DFT results

r2SCAN meta-GGA gives a pair made of hydrogen at an interstitial site and germanium at the silicon position (H(i)–Ge(Si)) in β-Si3N4 (net spin 1 μB at charge 0 and 0 μB at charge -1) (remark: it has rearranged away from the named sites; one charge is never the lowest (negative U); such barriers missed their lab check, and real ones can be far lower) a classical barrier for electron capture at charge state 0 (configuration-coordinate diagram) of 1.00 eV, a nonradiative electron capture barrier in the Marcus approximation, charge state 0 before capture of 1.23 eV, a height of the crossing point above the initial-state minimum in the configuration coordinate diagram, hole capture at q = -1 of 0.22 eV and a Marcus hole-capture barrier, q = -1 of 0.12 eV.

r2SCAN meta-GGA predicts that lead at the zinc position (Pb(Zn)) in wurtzite ZnO (space group P63mc, hexagonal) (net spin 1 μB at charge +1 and 0 μB at charge 0) (remark: such barriers missed their lab check, and real ones can be far lower) has a classical barrier for electron capture at charge state +1 (configuration-coordinate diagram) of 0.00 eV, a nonradiative electron capture barrier in the Marcus approximation, charge state +1 before capture of 0.00 eV, a height of the crossing point above the initial-state minimum in the configuration coordinate diagram, hole capture at q = 0 of 0.00 eV and a Marcus hole-capture barrier, q = 0 of 0.00 eV.